## Y6Ir2Te3Se (C2/m, monoclinic)
r2SCAN+rVV10 results
plasma energy ħω_p: 1.60 eV
√⟨v_F²⟩: 2.99 ×10⁵ m/s
figure of merit ρ_0λ: 63.2 ×10⁻¹⁶ Ω m²
smallest principal plasma frequency: 1.34 eV
largest principal value of ω_p: 1.82 eV
ρ_0λ along the best axis: 48.9 ×10⁻¹⁶ Ω m²

## NiCuAl (Pnma, orthorhombic)
r²SCAN results
plasma energy ħω_p: 5.73 eV
√⟨v_F²⟩: 6.92 ×10⁵ m/s
figure of merit ρ_0λ: 10.8 ×10⁻¹⁶ Ω m²
smallest principal plasma frequency: 4.58 eV
largest principal value of ω_p: 7.23 eV
ρ_0λ along the best axis: 7.39 ×10⁻¹⁶ Ω m²

## Ni3ZnSi2 (P6/mmm, hexagonal)
r²SCAN results
plasma energy ħω_p: 5.26 eV
√⟨v_F²⟩: 5.23 ×10⁵ m/s
figure of merit ρ_0λ: 11.3 ×10⁻¹⁶ Ω m²
smallest principal plasma frequency: 3.19 eV
largest principal value of ω_p: 7.92 eV
ρ_0λ along the best axis: 5.93 ×10⁻¹⁶ Ω m²

## Rh3CuIn4 (I4/mmm, tetragonal)
r²SCAN results
plasma energy ħω_p: 4.71 eV
√⟨v_F²⟩: 5.90 ×10⁵ m/s
figure of merit ρ_0λ: 14.3 ×10⁻¹⁶ Ω m²
smallest principal plasma frequency: 4.51 eV
largest principal value of ω_p: 5.07 eV
ρ_0λ along the best axis: 12.4 ×10⁻¹⁶ Ω m²

## Tm2Ni2Al (Immm, orthorhombic)
r²SCAN results
plasma energy ħω_p: 4.11 eV
√⟨v_F²⟩: 4.66 ×10⁵ m/s
figure of merit ρ_0λ: 14.5 ×10⁻¹⁶ Ω m²
smallest principal plasma frequency: 2.73 eV
largest principal value of ω_p: 5.31 eV
ρ_0λ along the best axis: 9.86 ×10⁻¹⁶ Ω m²

## K4Ce3InSe8 (R-3m, rhombohedral)
r2SCAN+rVV10 results
plasma energy ħω_p: 0.90 eV
√⟨v_F²⟩: 1.50 ×10⁵ m/s
figure of merit ρ_0λ: 229 ×10⁻¹⁶ Ω m²
smallest principal plasma frequency: 0.37 eV
largest principal value of ω_p: 1.07 eV
ρ_0λ along the best axis: 163 ×10⁻¹⁶ Ω m²

## Ca2LaIn9 (P4/mmm, tetragonal)
r²SCAN results
plasma energy ħω_p: 5.64 eV
√⟨v_F²⟩: 8.28 ×10⁵ m/s
figure of merit ρ_0λ: 13.6 ×10⁻¹⁶ Ω m²
smallest principal plasma frequency: 5.33 eV
largest principal value of ω_p: 5.79 eV
ρ_0λ along the best axis: 13.2 ×10⁻¹⁶ Ω m²

## Ca2Au5Ga2 (P4/mmm, tetragonal)
r²SCAN results
plasma energy ħω_p: 6.00 eV
√⟨v_F²⟩: 9.22 ×10⁵ m/s
figure of merit ρ_0λ: 13.3 ×10⁻¹⁶ Ω m²
smallest principal plasma frequency: 4.66 eV
largest principal value of ω_p: 6.57 eV
ρ_0λ along the best axis: 11.2 ×10⁻¹⁶ Ω m²

## MoRhPt3 (Cm)
r²SCAN results
plasma energy ħω_p: 3.00 eV
√⟨v_F²⟩: 2.66 ×10⁵ m/s
figure of merit ρ_0λ: 16.2 ×10⁻¹⁶ Ω m²
smallest principal plasma frequency: 2.62 eV
largest principal value of ω_p: 3.62 eV
ρ_0λ along the best axis: 12.0 ×10⁻¹⁶ Ω m²

## Sr3Mg2In3 (Immm, orthorhombic)
r²SCAN results
plasma energy ħω_p: 3.56 eV
√⟨v_F²⟩: 5.91 ×10⁵ m/s
figure of merit ρ_0λ: 25.4 ×10⁻¹⁶ Ω m²
smallest principal plasma frequency: 2.91 eV
largest principal value of ω_p: 3.92 eV
ρ_0λ along the best axis: 18.6 ×10⁻¹⁶ Ω m²

## MnPd6Ga5 (Cmmm)
r²SCAN results
plasma energy ħω_p: 6.33 eV
√⟨v_F²⟩: 8.04 ×10⁵ m/s
figure of merit ρ_0λ: 10.2 ×10⁻¹⁶ Ω m²
smallest principal plasma frequency: 6.13 eV
largest principal value of ω_p: 6.69 eV
ρ_0λ along the best axis: 9.27 ×10⁻¹⁶ Ω m²

## PuGa4 (Imma, orthorhombic)
r²SCAN results
plasma energy ħω_p: 2.27 eV
√⟨v_F²⟩: 2.85 ×10⁵ m/s
figure of merit ρ_0λ: 30.7 ×10⁻¹⁶ Ω m²
smallest principal plasma frequency: 1.91 eV
largest principal value of ω_p: 2.62 eV
ρ_0λ along the best axis: 23.7 ×10⁻¹⁶ Ω m²